According to PBEsol on r2SCAN+rVV10 geometries, (001)-oriented polar orthorhombic Hf$_{0.5}$Zr$_{0.5}$O$_2$ (space group Pca2_1) between short-circuited (110)-oriented tungsten electrodes (8 cation layers thick, ordered alloy under +1% biaxial strain, bcc W strained to match the film, abrupt interfaces, single domain, polarization relative to cubic fluorite) (remark: the same calculation in r2SCAN+rVV10 missed its lab check; includes any change in the interface's bonding) has a change in the electron barrier on polarization switching (pointing away from the electrode minus toward it) of -0.27 eV. At the PBEsol with a finer k-mesh on r2SCAN+rVV10 geometries level, (001)-oriented polar orthorhombic ZrO$_2$ (space group Pca2_1) between short-circuited (110)-oriented vanadium electrodes (monodomain film of 8 cation layers, body-centered cubic vanadium strained to match it, abrupt interfaces, cubic fluorite as the nonpolar reference) (remark: the same calculation in r2SCAN+rVV10 missed its lab check; a band edge is near the Fermi level in r2SCAN+rVV10, so carriers may spill into the film; includes any change in the interface's bonding) shows a change in the electron barrier on polarization switching (pointing away from the electrode minus toward it) of 0.51 eV. According to r2SCAN+rVV10, a short-circuited CoSi$_2$(110)/Hf$_{0.5}$Zr$_{0.5}$O$_2$(001)/CoSi$_2$(110) capacitor with a ferroelectric Pca2_1 film (t = 8 cation layers, ordered alloy, fluorite CoSi$_2$ strain-matched to the film, abrupt monodomain model, P = 0 for cubic fluorite) (remark: this method missed its lab check; includes any change in the interface's bonding) has a change in the electron barrier on polarization switching (pointing away from the electrode minus toward it) of -0.10 eV, a change in the electron barrier on polarization switching (pointing away from the electrode minus toward it, scaled to a thick film) of -0.10 eV and an effective screening length of -0.008 Å. At the RPBE on r2SCAN+rVV10 geometries level, a shorted capacitor of wurtzite AlN (0001) between SrO-ended SrRuO3(001) electrodes (8 cation planes thick, cubic perovskite SrRuO3 strained to fit the film, abrupt single-domain model) (remark: the same calculation in r2SCAN+rVV10 missed its lab check; an electrode reconstructed; carriers spilled into the film in r2SCAN+rVV10, so barriers and fields reflect a pinned band edge, not the interface; includes any change in the interface's bonding) shows a change in the electron barrier on polarization switching (pointing away from the electrode minus toward it) of 4.59 eV. According to RPBE on r2SCAN+rVV10 geometries, a wurtzite-type AlN(0001) capacitor with Si-terminated NiSi$_2$(001) electrodes at zero bias (CaF₂-structure NiSi$_2$ strained onto a film of 8 cation planes, atomically abrupt contacts, single-domain state) (remark: the same calculation in r2SCAN+rVV10 missed its lab check; an electrode reconstructed; includes any change in the interface's bonding) has a change in the electron barrier on polarization switching (pointing away from the electrode minus toward it) of -0.71 eV. At the r2SCAN+rVV10 level, (001)-oriented polar orthorhombic Hf$_{0.5}$Zr$_{0.5}$O$_2$ (space group Pca2_1) between short-circuited (110)-oriented molybdenum electrodes (8 cation planes thick, ordered alloy, bcc Mo strained to fit the film, abrupt single-domain model, polarization counted from cubic fluorite, with Al in place of all the outermost cations and 1/2 O removed for each outermost cation at its top interface, at the bottom electrode) (remark: this method missed its lab check; includes any change in the interface's bonding) shows a change in the electron barrier on polarization switching (pointing away from the electrode minus toward it) of 0.08 eV, a change in the electron barrier on polarization switching (pointing away from the electrode minus toward it, scaled to a thick film) of 0.10 eV and an effective screening length of 0.008 Å. At the LDA on r2SCAN+rVV10 geometries level, a shorted capacitor of wurtzite Al0.67Sc0.33N (0001) between Pt(111) electrodes (8 cation planes thick, ordered alloy with zigzag chains of the rarer cation, fcc Pt strained to fit the film, abrupt single-domain model, with 1/3 H added for each outermost cation at its top interface, at the top electrode) (remark: the same calculation in r2SCAN+rVV10 missed its lab check; includes any change in the interface's bonding) shows a change in the electron barrier on polarization switching (pointing away from the electrode minus toward it) of -0.08 eV. According to PBEsol with a finer k-mesh on r2SCAN+rVV10 geometries, the Mo(110)/wz-GaN(0001)/Mo(110) heterostructure under short-circuit conditions (8 cation layers thick, bcc Mo strained to match the film, abrupt interfaces, single domain) (remark: the same calculation in r2SCAN+rVV10 missed its lab check; a band edge is near the Fermi level in r2SCAN+rVV10, so carriers may spill into the film; includes any change in the interface's bonding) has a change in the electron barrier on polarization switching (pointing away from the electrode minus toward it) of -1.02 eV. At the RPBE on r2SCAN+rVV10 geometries level, (001)-oriented polar orthorhombic HfO$_2$ (space group Pca2_1) between short-circuited (111)-oriented aluminum electrodes (8 cation layers, mismatch taken up by straining the fcc Al, abrupt interfaces, no domain walls, P = 0 taken at cubic fluorite) (remark: the same calculation in r2SCAN+rVV10 missed its lab check; the electrode is strained by up to 7.3%; includes any change in the interface's bonding) shows a change in the electron barrier on polarization switching (pointing away from the electrode minus toward it) of -0.04 eV. At the r2SCAN+rVV10 level, an orthorhombic (Pca2_1) Hf$_{0.5}$Zr$_{0.5}$O$_2$(001) ferroelectric capacitor with Ta-terminated TaN(111) electrodes at zero bias (single-domain ordered-alloy slab with 6 cation planes, rock-salt-structured TaN strained to match it, abrupt contacts, P = 0 for cubic fluorite) (remark: this method missed its lab check; the film is so thin that its interfaces distort its middle; an electrode reconstructed; includes any change in the interface's bonding) shows a change in the electron barrier on polarization switching (pointing away from the electrode minus toward it) of -0.59 eV, a change in the electron barrier on polarization switching (pointing away from the electrode minus toward it, scaled to a thick film) of -0.49 eV and an effective screening length of -0.040 Å. At the TASK on r2SCAN+rVV10 geometries level, a shorted capacitor of tetragonal (P4mm) BaTiO3 (001) between Ir-ended IrAl(001) electrodes (17 cation planes thick, ending in TiO2, CsCl-type IrAl strained to fit the film, abrupt single-domain model) (remark: the same calculation in r2SCAN+rVV10 missed its lab check; the electrode is strained by up to 6.2%; carriers spilled into the film in r2SCAN+rVV10, so barriers and fields reflect a pinned band edge, not the interface; includes any change in the interface's bonding) shows a change in the electron barrier on polarization switching (pointing away from the electrode minus toward it) of 0.62 eV. According to PBEsol on r2SCAN+rVV10 geometries, an MFM capacitor of tetragonal (P4mm) BaTiO$_3$ (001) with its Rh-terminated RhAl(001) top and bottom electrodes shorted (monodomain ferroelectric of 17 cation planes with TiO$_2$ terminations, CsCl-type RhAl epitaxially strained to it, atomically sharp interfaces) (remark: the same calculation in r2SCAN+rVV10 missed its lab check; the electrode is strained by up to 5.7%; carriers spilled into the film in r2SCAN+rVV10, so barriers and fields reflect a pinned band edge, not the interface; includes any change in the interface's bonding) has a change in the electron barrier on polarization switching (pointing away from the electrode minus toward it) of 0.44 eV. According to LDA on r2SCAN+rVV10 geometries, an MFM capacitor of tetragonal (P4mm) PbTiO$_3$ (001) with its Ir-terminated IrAl(001) top and bottom electrodes shorted (monodomain ferroelectric of 17 cation planes with PbO terminations, CsCl-type IrAl epitaxially strained to it, atomically sharp interfaces) (remark: the same calculation in r2SCAN+rVV10 missed its lab check; the electrode is strained by up to 8.3%; sensitive to the k-mesh; includes any change in the interface's bonding) has a change in the electron barrier on polarization switching (pointing away from the electrode minus toward it) of 0.06 eV. At the RPBE on r2SCAN+rVV10 geometries level, (001)-oriented o-ZrO$_2$ (Pca2_1) between two shorted LaNiO$_3$(001) electrodes terminated by LaO planes (8 cation planes thick, cubic perovskite LaNiO3 strained to fit the film, abrupt single-domain model, polarization counted from cubic fluorite) (remark: the same calculation in r2SCAN+rVV10 missed its lab check; the electrode is strained by up to 5.7%; an electrode reconstructed; includes any change in the interface's bonding) shows a change in the electron barrier on polarization switching (pointing away from the electrode minus toward it) of 0.28 eV. According to TASK on r2SCAN+rVV10 geometries, a shorted capacitor of polar (Pca21) Hf0.5Zr0.5O2 (001) between Ti-ended TiN(111) electrodes (8 cation planes thick, ordered alloy, rock-salt TiN strained to fit the film, abrupt single-domain model, polarization counted from cubic fluorite, with 1/2 O added for each outermost cation at its top interface, at the top electrode) (remark: the same calculation in r2SCAN+rVV10 missed its lab check; includes any change in the interface's bonding) has a change in the electron barrier on polarization switching (pointing away from the electrode minus toward it) of 0.31 eV. At the RPBE on r2SCAN+rVV10 geometries level, a capacitor stack at 0 V (film: wurtzite Al$_{0.75}$Sc$_{0.25}$N (0001), both electrodes: B-terminated ZrB$_2$ (0001)) (monodomain layer 8 cation planes thick, lower-fraction cation ordered into zigzag chains, abrupt junctions, ZrB$_2$ (AlB$_2$ prototype) strained to be commensurate with the layer) (remark: the same calculation in r2SCAN+rVV10 missed its lab check; includes any change in the interface's bonding) shows a change in the electron barrier on polarization switching (pointing away from the electrode minus toward it) of -1.12 eV. At the PBEsol on r2SCAN+rVV10 geometries level, an MFM capacitor of tetragonal (P4mm) PbTiO$_3$ (001) with its Rh-terminated RhAl(001) top and bottom electrodes shorted (16 cation planes thick, ending in TiO2 below and PbO above, CsCl-type RhAl strained to fit the film, abrupt single-domain model, at the top electrode) (remark: the same calculation in r2SCAN+rVV10 missed its lab check; the electrode is strained by up to 7.8%; carriers spilled into the film in r2SCAN+rVV10, so barriers and fields reflect a pinned band edge, not the interface; includes any change in the interface's bonding) shows a change in the electron barrier on polarization switching (pointing away from the electrode minus toward it) of 0.16 eV. At the r2SCAN+rVV10 level, an orthorhombic (Pca2_1) HfO$_2$(001) ferroelectric capacitor with O-terminated IrO$_2$(100) electrodes at zero bias (8 cation planes thick, rutile IrO2 strained to fit the film, abrupt single-domain model, polarization counted from cubic fluorite) (remark: this method missed its lab check; the electrode is strained by up to 5.1%; includes any change in the interface's bonding) shows a change in the electron barrier on polarization switching (pointing away from the electrode minus toward it) of 1.93 eV, a change in the electron barrier on polarization switching (pointing away from the electrode minus toward it, scaled to a thick film) of 3.48 eV and an effective screening length of 0.281 Å. At the r2SCAN+rVV10 level, tetragonal (P4mm) PbZr$_{0.5}$Ti$_{0.5}$O$_3$(001) sandwiched between short-circuited Cu(001) electrodes (17 cation planes thick, ending in PbO, ordered alloy, fcc Cu strained to fit the film, single domain) (remark: this method missed its lab check; an interface reacted; includes any change in the interface's bonding) shows a change in the electron barrier on polarization switching (pointing away from the electrode minus toward it) of 0.06 eV, a change in the electron barrier on polarization switching (pointing away from the electrode minus toward it, scaled to a thick film) of 0.06 eV and an effective screening length of 0.003 Å. At the TASK on r2SCAN+rVV10 geometries level, tetragonal (P4mm) PbTiO$_3$(001) sandwiched between short-circuited Pt(001) electrodes (25 cation planes thick, ending in PbO, fcc Pt strained to fit the film, abrupt single-domain model) (remark: the same calculation in r2SCAN+rVV10 missed its lab check; includes any change in the interface's bonding) shows a change in the electron barrier on polarization switching (pointing away from the electrode minus toward it) of 0.45 eV. According to LDA on r2SCAN+rVV10 geometries, a shorted capacitor of tetragonal (P4mm) KNbO3 (001) between Rh(001) electrodes (17 cation planes thick, ending in KO, fcc Rh strained to fit the film, abrupt single-domain model) (remark: the same calculation in r2SCAN+rVV10 missed its lab check; a band edge is near the Fermi level in r2SCAN+rVV10, so carriers may spill into the film; includes any change in the interface's bonding) has a change in the electron barrier on polarization switching (pointing away from the electrode minus toward it) of 0.57 eV. At the PBEsol on r2SCAN+rVV10 geometries level, a metal–ferroelectric–metal stack (P4mm PbTiO$_3$ (001) film, VN (001) electrodes, short-circuited) (17 cation planes thick, ending in PbO, rock-salt VN strained to fit the film, abrupt single-domain model) (remark: the same calculation in r2SCAN+rVV10 missed its lab check; the electrode is strained by up to 5.3%; carriers spilled into the film in r2SCAN+rVV10, so barriers and fields reflect a pinned band edge, not the interface; includes any change in the interface's bonding) shows a change in the electron barrier on polarization switching (pointing away from the electrode minus toward it) of -0.07 eV. At the r2SCAN+rVV10 level, a capacitor stack at 0 V (film: wurtzite AlN (0001), both electrodes: Zr-terminated ZrB$_2$ (0001)) (thickness = 8 cation planes, misfit strain applied to the AlB$_2$-type ZrB$_2$ electrodes, abrupt interfaces and a single domain assumed) (remark: this method missed its lab check; includes any change in the interface's bonding) shows a change in the electron barrier on polarization switching (pointing away from the electrode minus toward it) of -2.14 eV, a change in the electron barrier on polarization switching (pointing away from the electrode minus toward it, scaled to a thick film) of -1.99 eV and an effective screening length of -0.065 Å. According to LDA on r2SCAN+rVV10 geometries, a short-circuited MIM structure (insulator: wurtzite AlN(0001), electrodes: MoSi$_2$(110)) (8 cation planes thick, tetragonal MoSi2 strained to fit the film, abrupt single-domain model) (remark: the same calculation in r2SCAN+rVV10 missed its lab check; an electrode reconstructed; includes any change in the interface's bonding) has a change in the electron barrier on polarization switching (pointing away from the electrode minus toward it) of 0.06 eV.